{"compound": "amorphous In-Ga oxide (In:Ga = 1:2)", "system": "O atom (bonded to 1 In and 2 Ga; 2.34 Å from the defect) at an O vacancy holding two H (charge +2; as one H on metal and a hydroxyl; the missing O was bonded to 1 In and 2 Ga; nearest metals Ga at 1.9 Å, In at 2.2 Å, Ga at 2.5 Å, Ga at 2.8 Å and Ga at 3.6 Å)", "method": "HSE06 on r2SCAN geometries", "remark": "such values missed their lab check; a learned potential made the glass", "C_Q(¹⁷O) [MHz]": 5.84}
{"compound": "As₂Se₃ in non-crystalline form", "system": "reaction As-Se + NH3 → As-NH2 + H-Se of one molecule with one As-Se bond, at one 2.5 Å bond picked as typical, with the attacked As bonded to 3 Se, and the leaving Se to 2 As at an angle of 88° to the bond, at the transition state", "method": "r2SCAN+rVV10", "remark": "a learned potential made the glass; the attacked bond doesn't fully break", "QTAIM charge of the attacked As center [e]": 0.93, "q_Bader(leaving Se) [e]": -0.34, "QTAIM charge of the molecule's N atom [e]": -1.28, "Bader charge of the transferred hydrogen [e]": 0.19}
{"compound": "a-In–Ga–Zn–O with cation ratio In:Ga:Zn = 2:1:3", "system": "In atom (bonded to 5 O; 3.81 Å from the defect) at interstitial H (charge -1; as H on metal; nearest metals Zn at 1.6 Å, In at 1.9 Å, In at 3.1 Å, In at 3.3 Å and Zn at 3.5 Å)", "method": "HSE06 on r2SCAN geometries", "remark": "such values missed their lab check, which had only other elements; a learned potential made the glass; usually not the lowest form at this charge", "¹¹⁵In C_Q [MHz]": 219}
{"compound": "a-Al₂O₃ (7.2 F/nm²)", "system": "surface Al atom (bonded to 2 F and O, and to F of the adsorbate; level with the adsorbate-free surface's top heavy atom) beside reacted CF2 (split into CF (on Al and O) and F (on Al)), coverage 0.90 per nm²", "method": "r2SCAN+rVV10", "remark": "one small patch, and a learned potential made the glass; the surface is metastable, as it has a lower form; other products may be lower", "distance from Al to its nearest bonded F neighbour [Å]": 1.64, "d_max(Al–F) [Å]": 1.80, "d_Al-O [Å]": 1.76, "Al–F(ads) bond length [Å]": 1.66}
{"compound": "rutile stannic oxide", "space_group": "P4₂/mnm, No. 136", "system": "point defect Sc_Sn, charge 0, spin 1/2, about Cs symmetry, nucleus: O with 2 Sn at 2.03 to 2.05 Å and 1 Sc at 2.09 Å, 2.95 Å from the atom with the most spin, mean of 2 alike", "method": "r2SCAN on HSE06 geometries", "remark": "in a test radical the isotropic part was over 25% off the all-electron value", "¹⁷O isotropic hyperfine coupling constant [MHz]": -5.97, "¹⁷O dipolar hyperfine coupling T (A∥ = a_iso + 2T) [MHz]": -7.11}
{"compound": "layered hexagonal phase of GaN containing beryllium at 16.7% and hafnium at 16.7% of the cation sites, constrained to stay flat", "system": "stress-free, one quasi-random Ga32Be8Hf8N48 cell", "method": "DFT (r2SCAN)", "remark": "not checked against measurements", "lattice parameter a [Å]": 3.297, "lattice constant c [Å]": 4.782}
{"compound": "α-quartz SiO2(0001) with 9.7 F per nm²", "system": "etch step (*O)SiF3 + *Si-F → *O-*Si + SiF4(g) (SiF4 leaving, with a neighbour's F; once the site has reacted with 1 HF), 1.44 nm² cell", "method": "HSE06-D3(BJ)//r2SCAN+rVV10 with a ωB97M-V cluster correction", "remark": "r2SCAN+rVV10 missed its lab check on barriers", "activation barrier [eV]": 2.98, "activation energy of the reverse reaction starting from the adsorbed products [eV]": 0.68}
{"compound": "monoclinic zirconium dioxide", "space_group": "P2₁/c, No. 14", "system": "Ga_Zr-Al_Zr associate, charge -1, spin 1/2, about C1 symmetry, nucleus: Ga with 4 O at 1.91 to 1.93 Å, part of the defect, 2.69 Å from the atom with the most spin", "method": "PBEsol on HSE06 geometries", "remark": "this charge is never the stable one; the isotropic part lacks core polarization", "Fermi contact term for ⁶⁹Ga [MHz]": -26.7, "⁶⁹Ga anisotropic hyperfine parameter b (A∥ = a + 2b) [MHz]": -0.40}
{"compound": "MgZnO2 (Pmc21) with W on 12.5% of the Zn sites (2.6×10²¹ cm⁻³)", "system": "ordered alloy, periodic array of neutral dopants, at the undoped r2SCAN lattice, site symmetry m, no spin-orbit coupling", "method": "HSE06 on r2SCAN geometries", "remark": "not checked against measurements; the host is distorted throughout the cell; another form is close in energy, and other methods may prefer it; the valence band edge is ill-defined", "mean energy of the lowest W d majority-channel level in the conduction band above the VB edge [eV]": 5.65, "low-energy edge of the first majority-spin tungsten d level in the conduction band, referenced to the valence band top [eV]": 5.50, "majority-spin lowest W d band top in the conduction band, referenced to the valence band maximum [eV]": 5.84, "fractional occupation of the lowest-energy majority-spin W d level in the CB [%]": 0.0, "localization on W of the lowest majority-spin W d level in the CB [%]": 61}
{"compound": "O vacancy with 2 N in place of 2 O beside it near the interface of orthorhombic Hf0.5Zr0.5O2(100) on amorphous Al2O3", "system": "0.0 Å into the amorphous Al2O3 from interface 1", "method": "HISS", "remark": "one site in one model; involves a charge at which two N have bonded as N2 or its anion; the defect moves or rebonds away from this site; a nearby site is lower; a lower state of another sort isn't counted; includes a wider rearrangement of the stack; its depth differs with its charge; the same calculation in HSE06 missed its lab check", "defect charge transition energy (+6/+4) above the valence band edge of orthorhombic Hf₀.₅Zr₀.₅O₂ [eV]": 2.84}
{"compound": "amorphous In-Zn oxide (In:Zn = 1:5)", "system": "O atom (bonded to 4 Zn; 3.89 Å from the defect) at interstitial H (charge -1; as a hydroxyl; nearest metals Zn at 2.4 Å, Zn at 2.5 Å, Zn at 2.7 Å, Zn at 2.8 Å and In at 2.8 Å)", "method": "DFT (r2SCAN)", "remark": "not checked against measurements; a learned potential made the glass; it may ionize in a larger cell; metals trap two of the electrons, and in HSE06 such forms are almost never as stable as charge +1; includes a lasting rearrangement of the glass; without the cell's charged background, about 0.2 eV higher per unit of positive charge; with the core hole its sign may differ", "initial-state O 1s binding energy relative to the average for oxygen in the defect-free film [eV]": -0.01, "ΔE_B(O 1s, initial state) with respect to the same site in the defect-free cell [eV]": 0.15}
{"compound": "monoclinic hafnia", "space_group": "P2₁/c, No. 14", "system": "point defect C_O, threefold O site, charge +4, C relaxed off the site, like an interstitial beside a vacancy", "method": "HSE06 (partly with r2SCAN force constants) + T-matrix", "remark": "not checked against measurements; the defect's scattering is probably a little low; a charged defect's resonance can depend on the cell's size; the host's anharmonic force constants fit less well than usual", "lowest frequency of resonant phonon scattering, identified from phase shifts, sharp or broad [THz]": 3.1}
{"compound": "vapor-phase ligand metathesis of RhHCl₂ with AlH₃ giving RhH₂Cl and AlH₂Cl", "method": "ωB97M-V//ωB97X-D3(BJ)", "remark": "not checked against measurements", "enthalpy change from reactants to products at 298 K [kJ/mol]": -140.6, "reaction Gibbs free energy (T = 100 °C, p = 1 bar) [kJ/mol]": -140.8, "reaction Gibbs free energy (T = 200 °C, p = 1 bar) [kJ/mol]": -141.3, "reaction Gibbs free energy (T = 300 °C, p = 1 bar) [kJ/mol]": -141.8, "reaction Gibbs free energy (T = 400 °C, p = 1 bar) [kJ/mol]": -142.3}
{"compound": "the reaction Ir(Me-amd)(CO)2* → Ir(CH3NC(CH3)NCH2)(CO)2* + H* on Ir(111) precovered with 1.9 Me-amd per nm²", "system": "1.61 nm² cell, Me-amd: N,N'-dimethylacetamidinate", "method": "rev-vdW-DF2", "remark": "this method missed its lab check on clean surfaces' barriers", "barrier height from the adsorbed reactant to the transition state [eV]": 0.59, "E_TS relative to the gas-phase reactant [eV]": -2.53, "TS energy shift, covered minus clean surface, gas-referenced [eV]": 0.39}
{"compound": "H-passivated Si(100)-(2×1), each dimer atom bonded to one H", "system": "reaction Si-H* + Sb(NMe2)3 → Si-Sb(NMe2)2* + HNMe2 (ligand exchange on a hydrogen-ended surface), 1.18 nm² cell", "method": "transition-state theory on ωB97M-V//r2SCAN+rVV10", "remark": "not checked against measurements", "log10 of the rate constant in s⁻¹ from the adsorbed state at 100 °C": 2.5, "log10 of the rate constant in s⁻¹ from the adsorbed state at 200 °C": 4.6, "log10 of the rate constant in s⁻¹ from the adsorbed state at 300 °C": 6.0, "log10 of the rate constant in s⁻¹ from the adsorbed state at 400 °C": 7.0}
{"compound": "tetragonal STO", "system": "Sc_Ti-Na_Sr associate, charge -1, spin 1/2, about C1 symmetry, nucleus: Sc with 6 O at 2.03 to 2.09 Å, part of the defect, 4.32 Å from the atom with the most spin", "method": "DD-PBE0 on HSE06 geometries", "remark": "transition-metal guests' couplings missed their lab check; this charge is never the stable one; some of the distortion may be the host's own", "⁴⁵Sc isotropic hfc constant [MHz]": 2.33, "anisotropic hyperfine constant b of ⁴⁵Sc (A∥ = a + 2b) [MHz]": 1.37}
{"compound": "the gas-phase protolysis W(CH3)6 + HCl → W(CH3)5Cl + CH4", "method": "ωB97X-D3(BJ)", "298 K reaction entropy at 1 bar [J/(mol K)]": -3.5, "ZPE contribution to the enthalpy of reaction [kJ/mol]": 11.2}
{"compound": "amorphous InZnO_x (In/Zn = 1/2)", "system": "In atom (bonded to 6 O; 3.99 Å from the defect) at an O vacancy holding one H (charge +1; as H on metal; the missing O was bonded to 4 Zn; nearest metals Zn at 1.8 Å, Zn at 1.8 Å, Zn at 2.0 Å, Zn at 2.4 Å and Zn at 3.1 Å)", "method": "HSE06 on r2SCAN geometries", "remark": "such values missed their lab check, which had only other elements; a learned potential made the glass", "¹¹⁵In C_Q [MHz]": 181}
{"compound": "HZO", "space_group": "Pc, No. 7", "system": "Hᵢ-F_O associate, on the O site with 1 Hf + 2 Zr neighbours at a mean 2.11 Å, net spin 1 μB at charge -1 and 0 μB at charge -2", "method": "DFT (r2SCAN)", "remark": "one charge is never the lowest (negative U)", "generalized coordinate change ΔQ, charge states -1/-2 [amu^½ Å]": 8.46, "largest atom displacement on changing charge state, -1/-2 [Å]": 0.97}
{"compound": "amorphous GaZnO_x (Ga/Zn = 1/2)", "system": "O atom (neighbours Ga at 1.85 Å (which has 4 O), Ga at 1.92 Å (4 O), Zn at 1.96 Å (4 O); 2.76 Å from the defect) at an O vacancy (charge 0; the missing O was bonded to 2 Ga and 1 Zn; nearest metals Zn at 1.5 Å, Ga at 1.9 Å, Ga at 2.4 Å, Zn at 3.2 Å and Zn at 3.4 Å), 1 eV broadening, energy scale calibrated to ZnO's measured peak", "method": "LAK with a full core hole on r2SCAN geometries", "remark": "not checked against measurements; a learned potential made the glass", "oxygen K-edge photoabsorption cross section at peak 1 of 3 [Mb]": 1.10, "maximum cross-section σ_max of O K-edge absorption peak 2 of 3 [Mb]": 0.79, "O K-edge XANES intensity at the top of peak 3 of 3 (as a cross section) [Mb]": 0.46}
{"compound": "wet-etch step in which aqueous HF₂⁻ breaks the In-N bond of the InN cluster model In(NH₂)₂(NH₃)-NHIn(NH₂)₂(NH₃)", "system": "3 further explicit waters, etchant at 1 mol/L, a path on which the metal first binds the new group", "method": "LC-ωPBE-D3(BJ)/SMD//B3LYP-D4", "remark": "this method missed its lab check; the change with temperature is unreliable; the metal has fewer neighbors than in many solids, so may react far more easily than its film; the metal may hold too few waters; ωB97M-V's barriers on metals are below measured ones; forms with a further bridge, which can be much lower, were left out", "per-bond log10 TST rate (rate in s⁻¹) for 1 M etchant at T = 80 °C": 5.0}
{"compound": "amorphous In-Ga oxide (In:Ga = 1:1)", "system": "O atom (bonded to 3 In and 1 Ga; 3.25 Å from the defect) at an O vacancy (charge 0; the missing O was bonded to 2 In and 2 Ga; nearest metals Ga at 1.3 Å, In at 1.9 Å, In at 2.2 Å, Ga at 2.6 Å and Ga at 3.6 Å)", "method": "LAK on r2SCAN geometries", "remark": "such values missed their lab check; a learned potential made the glass; the sign means little, as η is near 1", "C_Q(¹⁷O) [MHz]": -2.31}
{"compound": "the aqueous cleavage of the Si-H bond of Si-H on the dimer of a nine-atom cage cut from Si(100) and capped with H (a cluster model of silicon) by NH2O⁻", "system": "3 further explicit waters, etchant at 1 mol/L, associative path", "method": "r2SCAN-D4/SMD//B3LYP-D4", "remark": "this method missed its lab check; the change with temperature is unreliable", "per-bond log10 TST rate (rate in s⁻¹) for 1 M etchant at T = 80 °C": 0.7}
{"compound": "pristine Mo(110) slab", "system": "band of the antisymmetric C-H stretch of CH3 bonded to C (one mode per cell) at the reacting site before the step Et* + H* → C2H6 (earlier: C2H6 dissociates at a bond to H), 1.1 nm² cell", "method": "r2SCAN+rVV10", "average length of the stretching bonds [Å]": 1.092, "Cartesian spring constant between the bonded atoms along the internuclear axis [eV/Å²]": 30.4}
{"compound": "pristine tungsten (110) substrate", "system": "C atom (bonded to O and Ru, and to 3 W of the surface; one of 2 alike) of intact adsorbed tricarbonyl(1,3-cyclohexadiene)ruthenium, coverage 0.88 per nm²", "method": "r2SCAN+rVV10", "remark": "partly dissociated, with a bond stretched by over 18%", "d_C-O [Å]": 1.33, "d_C-Ru [Å]": 2.03, "smallest r(C–W) to a substrate atom [Å]": 2.12, "d_max(C–W) to the surface [Å]": 2.34, "z − z(top heavy atom of the adsorbate-free surface) [Å]": 1.6}
{"compound": "Sr-doped polar orthorhombic Hf₀.₅Zr₀.₅O₂ (Pca2₁) with Sr on 3.12% of cation sites and charge-compensating vacancies on 1.56% of O sites", "system": "clamped to the polar phase's (001) plane at -2% biaxial strain, in its own lowest orientation, one quasi-random Zr16Hf15SrO63 cell", "method": "HSE06 on r2SCAN+rVV10 geometries", "remark": "not checked against measurements", "calculated band-gap energy (counting any defect levels) [eV]": 5.24}
{"compound": "bixbyite indium(III) oxide", "system": "Si_In-Mg_In associate, charge +1, spin 1/2, on the In site with 6 O at a mean 2.18 Å and the In site with 6 O at a mean 2.19 Å, about C1 symmetry, nucleus: Si with 4 O at 1.66 to 1.70 Å, part of the defect, 2.81 Å from the atom with the most spin", "method": "DD-PBE0 on HSE06 geometries", "remark": "a lower, rearranged state exists; the isotropic part lacks core polarization", "isotropic ²⁹Si hyperfine parameter A_iso [MHz]": 3.24, "silicon-29 dipolar hyperfine coupling constant (A∥ − A_iso)/2 [MHz]": -0.41}
{"compound": "second intermediate species formed when an aqueous HF₂⁻ ion breaks the aluminum–nitrogen bond of the AlN model compound AlF₂(H₂O)-NHAl(OH)₂(H₂O)", "system": "3 further explicit waters, etchant at 1 mol/L, a path on which the metal first binds the new group; at this point: with the bond whole and a new group other than water on the metal", "method": "ωB97M-V/SMD//B3LYP-D4", "Al-N Wiberg bond order (bond to the leaving group)": 0.36, "IAO partial charge of the central Al [e]": 1.49, "IAO partial charge of the leaving nitrogen atom [e]": -1.04}
{"compound": "niobium trialuminide", "space_group": "I4/mmm, No. 139", "system": "vacancy-mediated migration of Os, on Al's site, paired with a vacancy of Al", "method": "RPBE on r2SCAN geometries", "remark": "not checked against measurements; activation energies built on it missed their lab check", "barrier to migration parallel to the (001) plane [eV]": 1.26, "E_m (3D), upper bound [eV]": 1.53, "E_saddle,max (solute hops) − E_min (solute–vacancy pair) [eV]": 1.26}
{"compound": "amorphous GaZnO_x (Ga/Zn = 5/1)", "system": "O atom (bonded to 3 Ga; 3.00 Å from the defect) at an O vacancy (charge 0; the missing O was bonded to 3 Ga; nearest metals Ga at 1.5 Å, Ga at 1.6 Å, Ga at 2.2 Å, Ga at 3.1 Å and Zn at 3.5 Å)", "method": "LAK on r2SCAN geometries", "remark": "such values missed their lab check; a learned potential made the glass", "C_Q(¹⁷O) [MHz]": 3.46}
{"compound": "Fe-doped Σ3 (112)[11̄0] symmetric tilt grain boundary of fcc Cu", "system": "substituting for Cu on the boundary plane, one solute atom per 0.63 nm²", "method": "DFT (r2SCAN)", "remark": "this method missed its lab check", "energy change on moving the solute from a substitutional site in bulk Cu to the segregation site [eV]": 0.00}
{"compound": "a-In–Ga–Zn–O with cation ratio In:Ga:Zn = 2:1:2", "system": "O atom (bonded to 2 In and 1 Zn; 3.73 Å from the defect) at interstitial H (charge -1; as a hydroxyl; nearest metals In at 2.6 Å, Zn at 2.6 Å, Zn at 2.6 Å, In at 2.7 Å and In at 2.8 Å)", "method": "HSE06 on r2SCAN geometries", "remark": "such values missed their lab check; a learned potential made the glass; it may ionize in a larger cell; metals trap two of the electrons, and in HSE06 such forms are almost never as stable as charge +1", "C_Q(¹⁷O) [MHz]": 3.30}